WMgSr2N4 in Pmmn, no. 59
functional: r2SCAN
electron DOS effective mass: 1.8 m_0
conduction band effective density of states N_c at 300 K: 6e+19 per cm³
energy separation to the next conduction band: 0.59 eV
hole mass: 2.3 m_0
density-of-states mass m_d* for holes: 3.5 m_0
effective valence band density of states (300 K): 1.6e+20 per cm³

Zr3O2 in R-3c, no. 167
functional: r2SCAN
Re(ε) at 633 nm: 0.77
absorptive part ε_2 of the complex permittivity for 633 nm light: 18

CrCo5O12 in P-1, no. 2
functional: r2SCAN+U+rVV10
formation energy relative to the convex hull: 224 meV per atom
ρ_calc: 4.98 g/cc

Ga3CuPd4Ba2 in P-4m2, no. 115
functional: r2SCAN
ħω_p: 4.24 eV
r.m.s. Fermi speed: 5.34 ×10⁵ m/s
interconnect figure of merit ρλ: 15.7 ×10⁻¹⁶ Ω m²
plasma frequency along the direction where it is lowest: 3.05 eV
ħω_p (max): 4.72 eV
resistivity × MFP along the best axis: 12.8 ×10⁻¹⁶ Ω m²

Bi2AlLiFr2 in Ibam, no. 72
functional: r2SCAN+rVV10
computed direct band gap: 0.87 eV
computed E_gap with SO coupling: 0.26 eV
computed smallest direct gap including spin–orbit coupling (SOC): 0.33 eV

C21H13NOS2 in P-1
functional: r2SCAN+rVV10
N 2p PDOS per atom integrated over occupied states: 3.6
barycentre of the filled part of the N 2p band referenced to the valence band edge E_v: -3.80 eV
S 3p PDOS per atom integrated over occupied states: 3.9
barycentre of the filled part of the S 3p band referenced to the valence band edge E_v: -3.24 eV

SrNi2S3 in P41212
functional: r2SCAN shifted to the HSE06 gap
computed offset of the absorption onset above the band gap: 0.36 eV
direct absorption onset at α = 10 μm⁻¹: 2.82 eV
direct absorption coefficient at 589 nm: 0.00 per μm
photovoltaic efficiency limit of a 0.5 μm film from direct optical transitions: 10.2 %

Pb2SeBr2 in R-3m, no. 166
functional: r2SCAN + SOC
valence-band spin splitting Δ_v: 0.00 meV
valence-band spin-splitting constant: 0.00 eV Å
spin splitting Δ_CB: 0.00 meV
CB spin-splitting coefficient α: 0.00 eV Å

RhBiCaO6 in P-31c, no. 163
functional: HSE06
computed bandgap: 0.68 eV

Ta2EuO6 in Pnma, no. 62
functional: r2SCAN
electron DOS effective mass: 4.1 m_0
conduction band effective density of states N_c at 300 K: 2.1e+20 per cm³
gap to the next-higher conduction band in the same spin channel: 0.00 eV
hole mass: 25 m_0
density-of-states mass m_d* for holes: 26 m_0
effective valence band density of states (300 K): 3.3e+21 per cm³

AuAg2Ca3 in P4/mmm, no. 123
functional: r2SCAN
ε_2 at 3 eV excluding the intraband (Drude) term: 4.3
ε_2 at 5 eV excluding the intraband (Drude) term: 3.5

HgAg2CaBr6 in R3, no. 146
functional: r2SCAN+rVV10 shifted to the HSE06 gap
long-wavelength refractive index: 2.09
optical dielectric constant: 4.35
refractive index at 589 nm: 2.21
optical birefringence (λ → ∞): 0.009
Δn(589 nm): 0.011
direct absorption onset at α = 1 μm⁻¹: 2.63 eV